DFT results

Crystal	Space group	Method	Remark	Bulk elastic modulus [GPa]
AuCu3-type LaPb₃	-	DFT-PBE	-	47
tetragonal GaAl₂N₃	I4̄m2	DFT-PBEsol	-	198
Cd2STe	R-3m	DFT-PBEsol	-	67
cubic LiPtIn₂	Fm3̄m	vdW-DF-cx	-	87
BaPdS2	Imma	SevenNet-0 (machine-learned potential)	-	57
monoclinic YAlSi₂O₇	C2/m	MACE-MPA-0 (machine-learned potential)	-	139
In2AlSb3	Imm2	PET-OMat-S (machine-learned potential)	-	40
monoclinic PtNi₃GeSi₃	Pm	MACE-MPA-0 (machine-learned potential)	-	159
rhombohedral HfZr₂Al₂N₅	R3̄m	PET-MAD-S 1.6 (machine-learned potential)	-	221
monoclinic ordered PtSi₀.₂₅Ge₀.₇₅	Pm	PET-OMat-S (machine-learned potential)	-	149
rhombohedral Nb₂CoNiSi₂	R3̄m	SevenNet-l3i5 (machine-learned potential)	-	173
B2 AuMn	-	DFT-PBE	not the ground state	117